Simulation summary

r2SCAN predicts that Cu1 S8 Zr4 (F-43m) has an average Cu Bader charge of 0.63 e, an average Zr Bader charge of 2.13 e and an average S Bader charge of -1.14 e. r²SCAN+U predicts that Bi2FeSbO8 (Cmmm) has an average Bi Bader charge of 2.30 e, an average Fe Bader charge of 1.95 e, an average Sb Bader charge of 3.02 e and an average O Bader charge of -1.19 e. r2SCAN gives Mg1 Rh2 V1 (P4/mmm) an average Mg Bader charge of 1.58 e, an average V Bader charge of 1.20 e and an average Rh Bader charge of -1.39 e. r²SCAN+U predicts that Cr3O4 (trichromium tetroxide) (I41/amd) has an average Cr Bader charge of 1.72 e and an average O Bader charge of -1.29 e.